Calculated properties

cadmium(II) telluride, Cd-site Mo; HSE06 hybrid DFT; luminescence band width at 300 K for capture of a hole by the defect with charge 0 0.28 eV
amorphous Ga-Zn oxide (Ga:Zn = 5:1), metal atom (of those within 4 Å) whose 1s level changes most at interstitial H (charge +1); LAK ΔSCF on r2SCAN geometries (remark: not checked against measurements; a learned potential made the glass; without the cell's charged background, about 0.2 eV higher per unit of positive charge; some sites include a lasting rearrangement of the glass); ΔEB(Ga 2p) relative to the Ga average in the defect-free film (mean of 22 sites where the atom is Ga) 0.32 eV; lowest Ga 2p binding energy shift among 22 Ga sites with respect to the Ga average in the defect-free film -0.25 eV; Ga 2p binding energy minus its mean over Ga atoms in the defect-free film, highest of 22 sites where the atom in question is Ga 0.70 eV; Ga 2p BE shift vs. the defect-free film's Ga mean (average of the 16 sites with 4 O as bonded neighbors) 0.37 eV; Ga 2p BE shift vs. the defect-free film's Ga mean (average of the 5 sites with 5 O as bonded neighbors) 0.19 eV; ΔEB(Zn 2p) relative to the Zn average in the defect-free film (mean of 11 sites where the atom is Zn) 0.23 eV
β-gallia, Ga-site W, charge 0, spin 3/2, on the Ga site with 6 O at a mean 2.00 Å, about Cs symmetry, nucleus: Ga with 6 O at 1.93 to 2.09 Å, 3.13 Å from the atom with the most spin, mean of 2 alike; r2SCAN on HSE06 geometries; CQ(⁶⁹Ga) 11.9 MHz; Voronoi spin population of the atom 0.012 electrons
hydroxylated monoclinic HfO2(001), with 7.6 bridging OH per nm², O atom (bonded to H and O, and to Hf of the surface) of intact adsorbed H2O2, coverage 0.95 per nm²; r2SCAN ΔSCF on r2SCAN+rVV10 geometries (remark: its lab check passed, but had no case like this); initial-state contribution to the O 1s core-level shift relative to the substrate peak 3.41 eV
gas-phase ligand exchange Ni(Me-amd)2 + AlH3 → NiH(Me-amd) + AlH2(Me-amd), Me-amd: N,N'-dimethylacetamidinate; r2SCAN-D4//ωB97X-D3(BJ) (remark: not checked against measurements); enthalpy of the activated complex at 298 K relative to the separated-reactant asymptote (triplet route, elementary step 2 of 2) -160.2 kJ/mol
hexagonal lanthanum(III) oxide in P-3m1, O-site C, net magnetization 1 μB (q = +3), 2 μB (q = +2), metastable geometry for q = +3; HISS (remark: one charge is never the lowest (negative U); such values missed their lab check); Franck–Condon relaxation energy in charge state +3 after a vertical transition from charge state +2 1.31 eV; electron–phonon coupling strength (Huang–Rhys factor) in charge state +3, from the geometry of charge state +2 38; effective mode energy in charge state +3, one-dimensional +3/+2 configuration coordinate 30 meV; Franck–Condon relaxation energy in charge state +2 after a vertical transition from charge state +3 1.27 eV; electron–phonon coupling strength (Huang–Rhys factor) in charge state +2, from the geometry of charge state +3 40; effective mode energy in charge state +2, one-dimensional +3/+2 configuration coordinate 27 meV
unsupported (001) nanosheet comprising 6 cationic layers of orthorhombic Pca21-ZrO2, bulk polarization along c, both surfaces with 1 HCl adsorbed apiece per 27 Å² cell, surface polarity assigned as cleaved; LDA on r2SCAN+rVV10 geometries (remark: not checked against measurements; the film left that phase as it relaxed, and what it became depends on the search; sensitive to the arrangement of H); E_vac(P+ face) − E_vac(P− face) 0.83 eV
amorphous In-Ga-Zn oxide (In:Ga:Zn = 2:3:1), O atom (bonded to 1 In, 2 Ga and 1 Zn at 1.85 to 2.33 Å), defect-free, quenched sample 4; LAK on r2SCAN geometries (remark: such values missed their lab check; a learned potential made the glass); ¹⁷O QCC (C_Q) 2.43 MHz
a Ga vacancy with added 2 H near the interface of Al2O3 on GaN(0001), 3.4 Å into the GaN from interface 1, the Ga face, (0001), of GaN against Al2O3; r2SCAN meta-GGA (remark: one site in one model; shallow levels aren't counted; includes a wider rearrangement of the stack); preferred charge state in the p-type limit (Fermi level at the GaN VBM) 3 e; equilibrium charge state with EF at the conduction band edge of GaN -1 e
the reaction CHCHCHCHCCHCH* → CHCHCCHCHCHC* + H* on Rh(100); harmonic transition-state theory on RPBE//rev-vdW-DF2; log10(k1/s⁻¹), forward step, T = 200 °C 8.4; log10(k1/s⁻¹), forward step, T = 300 °C 9.3; log10(k1/s⁻¹), forward step, T = 400 °C 10.0; log10 of the backward rate constant in site⁻¹ s⁻¹ at 300 °C and unit coverages 6.7
carborundum in F-43m, titanium on the silicon sublattice at the Si-core Lomer dislocation, Burgers vector 1/2⟨110⟩, line along ⟨110⟩, glide plane (001), core structure: 5/7 ring, one defect per 12.3 Å of line; r2SCAN meta-GGA (remark: this method missed its lab check in Si; the crystal between the cell's cores is strongly sheared); binding energy to the dislocation in charge state 0 (positive = attractive) 1.27 eV
ZnTe in F-43m, interstitial Pd; G0W0 from r2SCAN + r2SCAN+rVV10 relaxation energies (remark: a lower state may be missing; spin-orbit coupling matters here, and is left out; less sure for a partly filled d or f shell; not converged with the cell's size; not checked against measurements); (+1/0) CTL above the VBM 0.12 eV
indium gallium oxide (amorphous, 1 In per 2 Ga), O atom (bonded to 1 In and 2 Ga; 3.02 Å from the defect) at an O vacancy holding one H (charge -1; as H on metal; the missing O was bonded to 3 Ga; nearest metals Ga at 2.0 Å, Ga at 2.0 Å, Ga at 2.6 Å, In at 3.2 Å and Ga at 3.3 Å); LAK on r2SCAN geometries (remark: such values missed their lab check; a learned potential made the glass; metals trap two of the electrons, and in HSE06 such forms are almost never as stable as charge +1); ¹⁷O QCC (C_Q) 5.24 MHz
Ca-doped rocksalt Zn0.67Mg0.33O with 4.17% of the cation sites substituted, zero external stress, random alloy modelled by one Zn30Mg16Ca2O48 SQS; HSE06 on r2SCAN+rVV10 geometries (remark: this method missed its lab check); calculated bandgap (counting any defect levels) 3.58 eV
amorphous 1:3:2 indium-gallium-zinc oxide, Ga atom (neighbours O at 1.86, 1.89 and 1.94 Å; H at 1.57 Å; nearest metal Ga at 2.78 Å; 1.57 Å from the defect) at an O vacancy holding one H (charge +1; as H on metal; the missing O was bonded to 2 Ga and 1 Zn; nearest metals Ga at 1.8 Å, Zn at 2.0 Å, Ga at 2.8 Å, Zn at 3.3 Å and Ga at 3.5 Å); HSE06 ΔSCF on r2SCAN geometries (remark: not checked against measurements; a learned potential made the glass; includes a lasting rearrangement of the glass; without the cell's charged background, about 0.2 eV higher per unit of positive charge); Ga 2p core-level shift (CLS) from the mean Ga binding energy in the pristine film 0.28 eV
adsorbate-free Al(111), band of the skeletal bend at C bonded to three C and Ru (mixed with the rock of CH3 bonded to C; the higher in wavenumber of 2 such; one mode per cell) at the reacting site after the step Ru(dmbd)(CO)3 → Ru(dmbd)(CO)2* + CO* (dmbd = 2,3-dimethylbutadiene), in-plane cell area of 1.1 nm²; r2SCAN+rVV10 (remark: such values missed their lab check in r2SCAN+rVV10; the product may have lower forms); band position (harmonic approximation) 597 1/cm; harmonic band position after H → D exchange 522 1/cm
reaction Mo(C6H6)2* → Mo(cyclo[CCHCHCHCHCH])(C6H6)* + H* on Si-terminated tetragonal MoSi2(112) precovered with 4.8 I per nm², in-plane cell area 1.65 nm²; rev-vdW-DF2 (remark: this method missed its lab check on clean surfaces' barriers; the surface itself rearranges; the layer rearranges into a higher form than its reference, and a lower one may exist; any barrier to entering the layer is left out; only an estimate, as no saddle converged); transition-state energy referenced to the vapour-phase reactant 0.11 eV
bixbyite In2O3 in Ia-3, Mo on In's site next to interstitial H, on the In site with 6 O neighbours at a mean 2.19 Å, net spin 1 μB at charge +3 and 2 μB at charge +2; DD-r2SCAN (remark: the pair isn't bound at some charges); configuration coordinate displacement ΔQ for the +3/+2 transition 2.04 amu^½ Å; maximum displacement of any atom between the q = +3 and q = +2 geometries 0.19 Å
amorphous Ga-Zn oxide (Ga:Zn = 1:2), O atom (bonded to 1 Ga and 2 Zn at 1.80 to 1.92 Å), defect-free, quenched sample 3; LAK on r2SCAN geometries (remark: such values missed their lab check; a learned potential made the glass); ¹⁷O QCC (C_Q) 4.25 MHz
anatase titania, N–N complex (N(O)–N(O)), charge state +4, C2 symmetry; r2SCAN meta-GGA; d(N–N) at the defect 1.107 Å; net integrated spin magnetization 0 Bohr magnetons
O3 adsorbed on the Ir(111) surface precovered with 7.8 × 10^14 CO/cm², in-plane cell area 1.03 nm²; r2SCAN+rVV10//rev-vdW-DF2 (remark: the same calculation in rev-vdW-DF2 missed its lab check on clean surfaces; the layer rearranges into a higher form than its reference, and a lower one may exist; an adsorbed state may be short-lived; it may split as it lands); binding energy to the surface (negative if bound) -2.79 eV; weakening of adsorption relative to the clean surface (positive if weaker) 0.28 eV
wurtzite GaN in P63mc, In on Ga's site next to Li on Ga's site, charge 0, spin 1, about C1 symmetry, nucleus: Ga with 4 N at 1.92 to 1.94 Å, 1.94 Å from the atom with the most spin; HSE06 hybrid DFT (remark: the isotropic part lacks core polarization); isotropic hf interaction constant a of ⁶⁹Ga -53.0 MHz; Ga-69 dipolar hyperfine constant A_dip (A∥ = A_iso + 2A_dip) 0.78 MHz
wurtzite AlN with Mg on 25% of the cation sites and Zr on 25% of the cation sites, with the dopants filling whole columns along c, stress-free, Al24Mg12Zr12N48 cell, uniform polarization reversal through the layered hexagonal structure; DFT (PBEsol) (remark: the same calculation in r2SCAN+rVV10 missed its lab check; real films switch at far lower fields); intrinsic coercive field for forward switching, from the steepest slope of the energy path 7.6 MV/cm; intrinsic coercive field for backward switching, from the steepest slope of the energy path 7.7 MV/cm
alpha-cristobalite SiO2 (101) surface carrying 4.9 × 10¹⁴ single silanols/cm², band of the O-H stretch of weakly hydrogen-bonded OH bonded to Si (the higher in wavenumber of 2 such; one mode per cell) at the reacting site after the step Zn-O-H* + HfCl4 → Zn-O-HfCl3* + HCl (earlier: ZnMe2 binds at O-H and loses Me as CH4, then H2O replaces the grafted group's Me with OH, releasing CH4), in-plane cell area of 1.6 nm²; DFT (PBEsol) (remark: not checked against measurements; the product may have lower forms; rough, from few k-points); sum of the two in-plane components of the infrared intensity per cell 370 km/mol